First-principles data

InCuO (Aem2, no. 39), -0.5% uniaxial strain parallel to [100] | DFT (PBEsol) (remark: doubtful) | uniaxial stress σ (positive in tension): -0.106 GPa
CuHfN₂ (P3m1, no. 156), -4.5% uniaxial strain parallel to [0001] | DFT-LDA (remark: doubtful) | uniaxial stress σ (positive in tension): -13.88 GPa